Simulation summary

- indium gallium aluminum phosphide In<sub>2</sub>GaAlP<sub>4</sub> in Cm: PBE+D4 computed widest gap near the Fermi level 1.218 eV, computed gap between filled and empty levels 1.218 eV; vs observed: Al0.25Ga0.25In0.5P (alloy, F-43m): band gap 2.25 eV (disordered alloy, at direct-indirect crossover composition)
- tungsten molybdenum oxide WMoO<sub>4</sub> in Cm: PET-OMat-S+D3(BJ) (machine-learned potential) volume 11.6 Å³ per atom